According to RPBE on rescaled r2SCAN geometries, N(i) in orthorhombic titanium disilicide [Cmcm] (1 bar N2 atmosphere, in the absence of compound formation) (remark: not checked against measurements) has a base-10 logarithm of the solid solubility of nitrogen at 100 °C in atoms per matrix atom of -25.1, a base-10 logarithm of the solid solubility of nitrogen at 400 °C in atoms per matrix atom of -16.2 and a base-10 logarithm of the solid solubility of nitrogen at 800 °C in atoms per matrix atom of -12.0.
At the r2SCAN with semicore states level, a Ga atom (bonded to 4 O at 1.83 to 1.89 Å) (the 3rd highest in coupling of 3 such) in amorphous In-Ga-Zn oxide (In:Ga:Zn = 1:3:6) (defect-free, quenched sample 5) (remark: such values missed their lab check; a learned potential made the glass; the sign means little, as η is near 1) shows a gallium-71 quadrupolar coupling C_Q of -17.6 MHz.
According to binary-encounter-Bethe (BEB) theory on G0W0 levels//ωB97X-D3(BJ), gaseous Sn(NMe2)2 (name: bis(dimethylamido)tin) (remark: this method missed its lab check) has a maximum of the total ionization cross section σ_ion(E) for electron collisions of 22.3 Å².
At the LAK on r2SCAN geometries level, a Ga atom (neighbours O at 1.82, 1.89 and 1.93 Å; H at 1.56 Å; nearest metal Ga at 2.88 Å; 1.56 Å from the defect) at an O vacancy with one H 3.0 Å away (charge +1; as H on metal; the missing O was bonded to 2 In and 2 Ga; the metals nearest to the vacant site are In at 2.2 Å, Ga at 2.4 Å, Ga at 2.4 Å, In at 2.8 Å and Ga at 3.4 Å) in amorphous In-Ga mixed oxide with a molar In-to-Ga ratio of 1:1 (remark: such values missed their lab check; a learned potential made the glass) shows a gallium-71 quadrupolar coupling C_Q of 26.3 MHz and a η (EFG) of 0.86.
According to HSE06-D3(BJ)//r2SCAN+rVV10, the ligand transfer O* + PF5 → O-PF4* + F*, which hands F to a top Zn atom (originally bonded to 3 O) on clean wurtzite ZnO(10-10) surface (1.34 nm² surface cell) (remark: not checked against measurements) has an E_ads of the reactant prior to reaction (more negative = stronger binding) of -1.99 eV and a reaction energy relative to the separated reactants of -1.83 eV.
According to DFT-r2SCAN, an O atom (of a hydroxyl; neighbours In at 2.16 Å (which has 5 O), In at 2.29 Å (6 O), In at 2.46 Å (6 O); H at 0.972 Å; 0.97 Å from the defect) at interstitial H (charge +1; as a hydroxyl; nearest metals In at 2.7 Å, In at 2.7 Å, In at 2.7 Å, In at 3.2 Å and In at 3.2 Å) in a-In–Ga–Zn–O with cation ratio In:Ga:Zn = 10:1:1 (remark: such values missed their lab check; a learned potential made the glass; the structure isn't a minimum in HSE06) has a ¹⁷O NMR quadrupolar coupling parameter C_Q of -6.44 MHz and a η (EFG) of 0.11.
At the LAK on r2SCAN+rVV10 geometries level, 2H-MoTe2 (P63/mmc) doped on the Te site to F/(F + Te) = 6.25% (1.6×10²¹ cm⁻³) (bulk vdW solid, neutral dopant array, undoped-host lattice parameters from r2SCAN+rVV10, site point group 3m, SOC off) (remark: not checked against measurements; another form is close in energy, and other methods may prefer it) shows a F share of the CB edge of 0.3 % and a CBM spin splitting (minority − majority) of 0.111 eV.
At the r2SCAN ΔSCF on r2SCAN+rVV10 geometries level, a C atom (bonded to 3 H and N; one of 4 alike) of intact adsorbed Mo(NtBu)2(NMe2)2 on bare (111)-oriented copper surface (adsorbed at a surface density of 0.67 × 10¹⁴ per cm²) (remark: its lab check passed, but had no case like this) shows a BE(C 1s) relative to the Fermi edge with single-line experimental calibration of 285.51 eV.
According to PBEsol on r2SCAN geometries, Pt interstitial in a-WSi2 (relaxation started from the biggest holes in the network, averaged over sites) (remark: not checked against measurements; a learned potential made the glass) has an incorporation energy with respect to bulk Pt of -1.49 eV.
According to r2SCAN+rVV10 on r2SCAN geometries, Ir interstitial in a-AlN (q = +1 e, Fermi level in mid-gap, arithmetic mean over the global-minimum sites of the cells) (remark: not checked against measurements; a learned potential made the glass; the glass settled further in some cells) has an incorporation energy with respect to bulk Ir of 2.85 eV and an E_sol (ref. free Ir atom) of -4.72 eV.
According to PBEsol on HSE06 geometries, Mg(Ge) in hexagonal germanium dioxide (charge +2, spin 2, about C1 symmetry, nucleus: Ge with 4 O at 1.72 to 1.82 Å, 3.42 Å from the atom with the most spin) (remark: a lower, rearranged state exists; the ground state is unsure; another electronic state than HSE06's; the isotropic part lacks core polarization) has a ⁷³Ge Fermi contact hyperfine interaction of 4.46 MHz and a ⁷³Ge anisotropic hf coupling A_aniso (A∥ = A_iso + 2A_aniso) of 0.06 MHz.
According to rev-vdW-DF2, an ordered monolayer of the phosphonic acid C18H39O3P (R-PO(OH)2 → RPO3* + H2, R = octadecyl) on bare (111)-oriented platinum surface (grafting density 3.75 molecules/nm², 1 per simulation cell) (remark: this kind of calculation missed its lab check; such changes were mostly too negative) has a ΔΦ of -1.43 eV.
According to transition-state theory on HSE06-D3(BJ)//r2SCAN+rVV10 with a ωB97M-V cluster correction, the etch step (*O)3SiH + H2O(g) → (*O)2SiH(OH) + *OH (H2O breaking the Si-O back bond) on α-cristobalite SiO2(101) with 4.9 Si-H per 100 Å² (1.63 nm² surface cell) (remark: r2SCAN+rVV10 missed its lab check on barriers) has a common logarithm of the rate in s⁻¹ per empty site for crossing the barrier from the gas at 1 Torr and 25 °C of -19.9, a common logarithm of the rate in s⁻¹ per empty site for crossing the barrier from the gas at 1 Torr and 250 °C of -10.4, a common logarithm of the rate in s⁻¹ per empty site for crossing the barrier from the gas at 1 Torr and 600 °C of -5.2, a log10 of the rate constant in s⁻¹ for reaction from the adsorbed state at 25 °C of -13.2 and a log10 of the rate constant in s⁻¹ for reaction from the adsorbed state at 250 °C of -2.7.
According to rev-vdW-DF2, an ordered monolayer of the carboxylic acid C7H5F9O2 (R-COOH → RCOO* + ½ H2, R = 1H,1H,2H,2H-perfluorohexyl) on bare Ag(111) (remark: this kind of calculation missed its lab check) has a packing density with the lowest energy per molecule among 2.32, 2.78 and 3.47 of 3.47 molecules/nm².
According to PBEsol ΔSCF on HSE06 geometries, a Si atom (bonded to 2 O at 1.66 to 1.75 Å, 1 N at 1.72 Å and 1 Si at 2.58 Å; 1.8 Å from the defect's centre; 1.3 Å into the amorphous Si4O5N2 from the interface) at an N vacancy (charge +1; 0.4 Å into the amorphous Si4O5N2 from the interface) in a stack of Si(001)–Si4O5N2 interface (remark: atoms' shifts narrowly missed their lab check; one small model of the interface; atoms move off their sites; the frozen core made Si's shifts 12% too large in test molecules; includes this model's interface dipole) has a BE(Si 2p) − mean BE(Si 2p inside defect-free Si) of 3.22 eV, a silicon 2p chemical shift excluding final-state screening, referred to the average photoemission line inside the Si without the defect of 2.42 eV and a Si 2p final-state shift, referenced to the mean peak position in the interior of the pristine Si of 0.80 eV.
At the DFT-HSE06 level, N on O's site near the interface of amorphous SiO2 on amorphous InGaZnO4 (2.5 Å into the amorphous InGaZnO4 from interface 1, at a site bonded to 1 Ga + 1 In + 1 Zn) (remark: one site in one model; the glass itself may hold the carrier; includes a wider rearrangement of the stack; not converged with the cell's size; this method missed its lab check) shows an ε(+2/-1) − E_VBM, a-InGaZnO4 of 1.88 eV, a conduction band minimum of amorphous InGaZnO4 minus the (+2/-1) charge transition level of 0.74 eV, an ε(+2/-1) − E_VBM, a-SiO2 of 2.25 eV and a conduction band minimum of amorphous SiO2 minus the (+2/-1) charge transition level of 5.22 eV.
According to rev-vdW-DF2//r2SCAN+rVV10, rearranged bare monoclinic ZrO2(001) after adsorption of 2.8 HCl/nm² (1.07 nm² surface cell) (remark: a rebuilt layer, which a real surface needn't reach) has a ΔE_vac vs. the unmodified surface (referenced to the potential deep in the slab) of 0.00 eV.
At the DFT-r2SCAN level, a suspended (10-10)-oriented film, 0.37 nm in thickness, of hexagonal tantalum disilicide [P6_222] (atomic layers: 5, termination: Si on both faces, as-cut spacing to next Si layer: 0.66 Å) (remark: not checked against measurements) shows a formation energy per atom relative to the bulk compound at 0 K (chemical potential of excess atoms taken from silicon in the diamond structure) of 0.849 eV/atom and a 0 K surface excess energy per nominal area with a diamond-cubic silicon reservoir for off-stoichiometric atoms of 1.73 J m⁻².
According to RPBE on r2SCAN geometries, Cr(Ni) in orthorhombic dinickel silicide [Pnma] (energetically preferred site among the inequivalent ones) has a local magnetic moment on Cr of 2.32 μ_B.
At the r2SCAN ΔSCF on r2SCAN+rVV10 geometries level, a surface O atom (bonded to 2 Hf, and to Ti of the adsorbate; level with the adsorbate-free surface's top heavy atom) beside reacted TiI4 (split into I3Ti (on Hf and O) and I (on Hf)) on pristine (-111) facet of m-HfO2 (adsorbed at a surface density of 0.76 × 10¹⁴ per cm²) (remark: its lab check passed, but had no case like this; other products may be lower) shows an O 1s core-level binding energy (CLBE, from the surface's pre-adsorption vacuum level, aligned to one measured peak) of 535.70 eV, an O 1s binding energy shift relative to the substrate peak of 0.22 eV, an initial-state contribution to the O 1s core-level shift relative to the substrate peak of 0.57 eV and a relaxation contribution to the O 1s chemical shift with respect to the substrate peak of -0.35 eV.
According to r2SCAN+rVV10 with HSE06 band edges, Li(i) in cubic ordered In0.75Al0.25As [P-43m] (ordered alloy, chemical potentials referenced to the elemental phases) (remark: a lower state may be missing; not checked against measurements) has a defect formation energy with EF halfway between the VBM and CBM of -1.01 eV and a lowest-formation-energy charge state at midgap of 1 e.
According to DFT-r2SCAN, Ni(La) in A-lanthanum oxide (spin magnetic moments of 4 and 3 μB in charge states +1 and 0, respectively) (remark: the same atoms are lower as another defect; the host itself traps this carrier about as well; this method missed its lab check) has an E(+1/0) - E_VBM of 0.22 eV and an E_CBM - E(+1/0) of 4.00 eV.
According to harmonic transition-state theory on rev-vdW-DF2, the reaction Ni(CH2CHCH2)(Cp)* → Ni(Cp)* + CH2CHCH2* on Ni/Si-terminated NiSi(111) precovered with 7.8 Ni per nm² (surface cell area 1.16 nm²) (remark: this method missed its lab check on clean surfaces' barriers; an adsorbed state may be short-lived; the barrier may be far too high, as the top wasn't joined to the reactant; a lower path, on which other bonds change too, may exist; no saddle, as the path falls straight to the products; may be too fast, as any rise to the separated fragments isn't counted) has a log₁₀ of the forward rate constant kf (s⁻¹) at 200 °C of 9.4, a log₁₀ of the forward rate constant kf (s⁻¹) at 300 °C of 10.0 and a log₁₀ of the forward rate constant kf (s⁻¹) at 400 °C of 10.4.
At the DFT-HSE06 level, an interface-adjacent O vacancy for o-Hf0.5Zr0.5O2(100) on a-Al2O3 (site bonded to 1 Hf and 2 Zr, 3.3 Å on the orthorhombic Hf0.5Zr0.5O2 side of interface 1) (remark: one site in one model; a metastable level; this method missed its lab check) shows an ε(-1/-2) − E_VBM, a-Al2O3 of 4.87 eV and a conduction band minimum of amorphous Al2O3 minus the (-1/-2) charge transition level of 0.57 eV.
At the DFT-HSE06 level, a Si vacancy near the interface of a HfO2/SiO2 stack on Si(110) (2.7 Å into the Si from interface 4, the lower (110) face of Si against SiO2, at a site bonded to 4 Si) (remark: one site in one model; a nearby site is lower; a lower state of another sort isn't counted; this method missed its lab check) shows a Hubbard U of the defect level, U_eff, with q = -1 as the middle charge state of 0.43 eV.
At the PW6B95-D3(BJ)//ωB97X-D3(BJ) level, the ligand-exchange pathway from Co(CH2CHCH2)(CO)3 + Al(C2H5)3 to Co(C2H5)(CO)3 + Al(CH2CHCH2)(C2H5)2 in the gas phase (remark: not checked against measurements) shows a ΔHr(T = 298 K) of 59.5 kJ/mol.
According to ωB97M-V/SMD//B3LYP-D4, the wet-etch step in which HF and H3O⁺ in water jointly break the Ga-O bond of the Ga2O3 cluster model GaCl2(H2O)-OGa(OH)2(H2O) (via initial addition of the incoming ligand to the metal, 1 M etchant as a preformed complex, 3 added explicit waters) (remark: this method missed its lab check; rough, as its top isn't a saddle; the metal has fewer neighbors than in many solids, so may react far more easily than its film; the metal may hold too few waters; ωB97M-V's barriers on metals are below measured ones; forms with a further bridge, which can be much lower, were left out) has an in vacuo electronic energy contribution to the free energy of activation at 25 °C of 109.1 kJ/mol, a continuum solvation term of the activation Gibbs energy ΔG‡ at 25 °C of -93.8 kJ/mol, a ZPE correction to the activation free energy at 25 °C of 2.1 kJ/mol, a thermal enthalpy contribution to ΔG‡ at 25 °C of -6.2 kJ/mol and a −TΔS contribution to ΔG‡ at 25 °C of 12.3 kJ/mol.
According to LAK on r2SCAN geometries, an O atom (bonded to 1 In, 1 Ga and 1 Zn; to 2 In, 1 Ga and 1 Zn without the defect; 2.83 Å from the defect) at an O vacancy (charge 0; the missing O was bonded to 1 In, 1 Ga and 1 Zn; nearest metals Zn at 1.5 Å, In at 1.6 Å, Ga at 2.6 Å, Ga at 3.3 Å and In at 3.7 Å) in InGaZnO4 quenched into the amorphous state at 3 K ps⁻¹ (remark: such values missed their lab check; a learned potential made the glass) has a ¹⁷O NMR quadrupolar coupling parameter C_Q of 4.18 MHz.
At the rev-vdW-DF2 level, an ordered monolayer of the carboxylic acid C8H8O2 (R-COOH → RCOO* + ½ H2, R = benzyl) on bare (111)-oriented rhodium surface (grafting density 4.6 molecules/nm², 2 per simulation cell) shows an average number of bonds to the surface of 2 per molecule and an average distance from the adsorbate's O to the surface Rh atoms it is bonded to of 2.08 Å.
According to r2SCAN+rVV10, Pca2₁ ZrO2 with 6.25% Er on cation sites, compensated by vacancies on 1.56% of O sites (film orientation (111), biaxial strain +2%, one Zr30Er2O63 SQS, switching path: uniform, via Pbcm, oxygen through the cation planes) has an average relative displacement of anions and cations on polarization reversal of 0.777 Å and an effective charge of an anion over its travel of -2.01 e.
At the DFT-r2SCAN level, cleavage on the (0001) plane of V2AlC [P63/mmc] (MAX-phase structure, cut between atomic planes 2.15 Å apart, with V outermost on one side and Al on the other) (remark: r2SCAN probably overstates the clean faces' magnetism) shows a rigid decohesion energy at an opening of 1.05 Å of 2.662 J m⁻², a rigid decohesion energy at an opening of 1.4 Å of 3.512 J m⁻², a rigid decohesion energy at an opening of 1.9 Å of 4.322 J m⁻², a rigid decohesion energy at an opening of 2.6 Å of 4.806 J m⁻², a rigid decohesion energy at an opening of 3.6 Å of 4.974 J m⁻² and an energy per unit area to pull the two halves far apart without relaxation of 5.035 J m⁻².
At the DD-PBE0 on HSE06 geometries level, K(Ga) in β-gallium oxide [C2/m] (charge -1, spin 1/2, on the Ga site with 6 O at a mean 2.00 Å, about C1 symmetry, nucleus: Ga with 4 O at 1.83 to 1.85 Å, 2.91 Å from the atom with the most spin) (remark: this charge is never the stable one) shows a ⁶⁹Ga nuclear quadrupole coupling eQV_zz/h of 13.5 MHz and a Voronoi spin population of the atom of -0.003 electrons.